silicon, Mg(Si), N↑ − N↓ equivalent to 1 μB at q = -1 and 0 μB at q = -2 | HSE06 (remark: such energies were too low in their lab check) | E_em for electron capture at q = -1 (vertical, if radiative) 0.19 eV | vertical excitation energy from the defect level to the CBM, initial charge state -2 0.50 eV | classical (Franck-Condon) emission energy for radiative hole capture at charge -2 0.63 eV | vertical optical ionization energy, hole to the valence band, initial charge state -1 0.95 eV
low-density amorphous InGaZnO4 (5.53 g/cm³), O atom (bonded to 1 In, 2 Ga and 1 Zn; 3.70 Å from the defect) at interstitial H (charge +1; as a hydroxyl; nearest metals In at 2.6 Å, In at 2.6 Å, In at 2.7 Å, Ga at 2.8 Å and Ga at 2.8 Å) | r2SCAN (remark: such values missed their lab check; a learned potential made the glass; includes a lasting rearrangement of the glass) | ¹⁷O quadrupolar coupling constant C_Q -2.52 MHz | η (EFG) 0.52
α-cristobalite SiO2(101) surface with 2.4 OSi(CH3)3 and 2.4 OH groups per nm², surface Si atom (bonded to O and 2 C, and to N of the adsorbate; 1.2 Å below the adsorbate-free surface's top heavy atom) beside reacted Sn(NMe2)4 (split into C4H12N2Sn (with no bond to the surface), C2H6N (on Si) and C3H9N (with CH3 from the slab, with no bond to the surface)), areal coverage of 0.61 per square nanometer | r²SCAN ΔSCF on r²SCAN+rVV10 geometries (remark: its lab check passed, but had no case like this; one of several forms of this termination; other products may be lower) | E_B(Si 2p3/2) (adsorbate-free surface E_vac = 0, calibrated to one experimental line) 105.69 eV | Si 2p3/2 chemical shift referenced to the substrate's own Si 2p3/2 line -2.16 eV | Si 2p3/2 BE shift from the substrate line (initial-state part only) -1.69 eV | final-state contribution to the Si 2p3/2 core-level shift relative to the substrate peak -0.47 eV
W adatom on W(211) (bcc), unreconstructed surface | PBEsol (remark: not checked against measurements) | bulk-referenced formation energy 1.16 eV
gas-phase dissociative ionization e⁻ + GeMe2(OH)2 → GeMe(OH)2⁺ + CH3 + 2 e⁻ | r²SCAN-D4//ωB97X-D3(BJ) (remark: not checked against measurements) | thermochemical threshold at 0 K 10.15 eV
gas-phase reaction Zr(NMe2)3(StBu) → Zr(NMe2)3(SH) + Me2C=CH2 | CCSD(T)//ωB97M-V (remark: not checked against measurements) | H_TS − H_reactants at 298 K, single step 238.2 kJ/mol
interstitially incorporated Mo in amorphous AlN, charge state 0, ground-state site in each structural model, averaged over models | r2SCAN (remark: this method missed its lab check; a learned potential made the glass) | shortest interatomic distance from Mo 2.08 Å
SiI2OC(CH3)(CHC(CH3)(O))_ad → acac_ad + SiI2_ad on RuSi(110) (CsCl prototype, Ru/Si termination), acac: acetylacetonate | rev-vdW-DF2 (remark: not checked against measurements) | ΔE_rxn (species adsorbed separately) 0.76 eV
fluorinated m-HfO2(-111) at a coverage of 18.3 F atoms nm⁻², surface F atom (bonded to Hf; 0.5 Å below the adsorbate-free surface's top heavy atom) beside reacted AlMe3 (split into CH3Al (on F) and C2H6 (with no bond to the surface)), areal coverage of 0.76 per square nanometer | r²SCAN on r²SCAN+rVV10 geometries (remark: the surface is metastable, as it has a lower form; other products may be lower) | ground-state q_Bader(F) -0.69 e | QTAIM charge of F in the presence of the core hole, including the hole's charge 0.04 e
near-interface Ge dangling bond (back bonds: 2 Ge, 1 O) in Al2O3 on Ge(001), 0.3 Å into the Ge from interface 2, the lower (001) face of Ge against Al2O3, total charge +1, reaction: among the atoms of Ge-H + H in a bond of the channel, a step that breaks Ge-H, Ge-H, Ge-H and O-Al and forms Ge-H, Ge-Ge and O-H | r2SCAN (remark: one path at one site in one model; a more direct path may be much lower; more than one step, with one saddle converged; not checked against measurements) | E_a (forward) 0.29 eV | back-reaction barrier, E_b,rev 2.35 eV
yttrium–rhodium neutral-atom pair in isolation, lowest-energy electronic solution found | scalar-relativistic r²SCAN | energy of the HOMO with the atoms 1.3 Å apart -3.35 eV | energy of the HOMO with the atoms 1.4 Å apart -3.39 eV | energy of the HOMO with the atoms 1.5 Å apart -3.48 eV | energy of the HOMO with the atoms 1.6 Å apart -3.60 eV | energy of the HOMO with the atoms 1.8 Å apart -3.84 eV | energy of the HOMO with the atoms 2 Å apart -4.07 eV
one Ti atom filling a monovacancy 4.1 Å beneath the Cu(111) surface | BEEF-vdW on rescaled rev-vdW-DF2 geometries (remark: the same calculation in rev-vdW-DF2 missed its lab check on pure metals) | Ti-for-Cu substitution energy vs. solid titanium and copper 0.22 eV